Calculated properties

rutile magnesium fluoride (P42/mnm, #136), scandium-on-magnesium substitution (Sc_Mg) | HSE06 | no-phonon line energy for hole trapping by the defect in charge state 0: 7.68 eV | reorganisation energy λ for hole capture by a centre of charge 0: 1.70 eV | mean phonon energy E_ph for capture of a hole by the 0 charge state: 60 meV | lower limit of the Huang-Rhys parameter for hole capture at q = 0: 28.2 | classical energy barrier for hole capture by multiphonon emission at charge 0: 5.26 eV | emission peak energy for radiative hole capture in charge state 0: 5.98 eV